| Formula | Space group | System | Functional | Remark | ΔEf [eV] |
|---|---|---|---|---|---|
| Nb₂Mo₃ | P4/mmm | neutral H interstitial defect (Hᵢ), 40-atom host supercell, Mo-rich regime | DFT (r2SCAN) | - | -0.1 |
| MgH₆Cu₃O₆Cl₂ | P3̄m1 | neutral Li interstitial defect (Liᵢ), 36-site supercell, all Δμ = 0 relative to the elemental phases | DFT (PBEsol) | - | -1.7 |
| K₂TiFeO₆ | P4mm | neutral O vacancy defect (Vac_O) (next to 1 Fe), 40-site supercell, all Δμ = 0 relative to the elemental phases | DFT (r2SCAN) | doubtful | 1.0 |
| ordered GeS₀.₅Se₀.₅ | P3m1 | neutral Ge vacancy defect (Vac_Ge) (site 5 of 6), 48-site supercell, all Δμ = 0 relative to the elemental phases | DFT (PBEsol) | doubtful | 0.2 |
| Y₂CuNi₃Ge₄ | P4̄m2 | neutral Ge vacancy defect (Vac_Ge) (site 2 of 3), 30-site supercell, all Δμ = 0 relative to the elemental phases | SevenNet-l3i5 (machine-learned potential) | - | 1.4 |
| TaW₈ | I4/mmm | neutral antisite Ta on the W sublattice (Ta_W) (next to 8 W), 27-atom host supercell, Ta-rich regime | PET-MAD-S 1.6 (machine-learned potential) | - | -0.3 |
| TaRu2RhAl2 | P4mm | neutral Rh vacancy (site 1 of 2), 48-atom cell, from the pure elements | DFT (PBEsol) | - | 2.9 |
| Ca2Au4Ga3Sn | P-4m2 | neutral Ca vacancy, 30-atom cell, from the pure elements | AM05 | doubtful: it includes the strain energy of another functional's geometry | 3.6 |
| CsRb2Ag3As2 | R-3m | neutral As vacancy, 32-atom cell, from the pure elements | PET-OMat-S (machine-learned potential) | - | 2.0 |
| InGaPSb | Pmm2 | neutral Ga vacancy defect (Vac_Ga) (next to 2 P and 2 Sb), 32-site supercell, all Δμ = 0 relative to the elemental phases | SevenNet-0+D3(BJ) (machine-learned potential) | - | 1.6 |
| ordered GaAs₀.₃₇₅Sb₀.₆₂₅ | Amm2 | neutral Ga vacancy defect (Vac_Ga) (site 2 of 6), 32-site supercell, all Δμ = 0 relative to the elemental phases | DFT (PBEsol) | - | 2.2 |
| Ni2HfGe2 | I4/mmm | neutral Ge-on-Ni antisite, 25-atom cell, from the pure elements | DFT (r2SCAN) | - | 2.4 |
| ordered InAs₀.₂₅Sb₀.₇₅ | I4̄2m | neutral In vacancy defect (Vac_In), 32-site supercell, all Δμ = 0 relative to the elemental phases | SevenNet-l3i5 (machine-learned potential) | - | 1.1 |
| AuSnAs | P1 | neutral Sn-on-As antisite, 36-atom cell, from the pure elements | PET-MAD-S 1.6 (machine-learned potential) | - | 0.3 |
| WRuCo₂ | P4/mmm | neutral antisite W on the Ru sublattice (W_Ru), 32-site supercell, all Δμ = 0 relative to the elemental phases | DFT (r2SCAN) | - | 0.7 |
| Pt₉Pd₂Zn | P4/mmm | neutral Zn vacancy defect (Vac_Zn), 48-site supercell, all Δμ = 0 relative to the elemental phases | r2SCAN+SOC | doubtful: it includes the strain energy of another functional's geometry | 2.1 |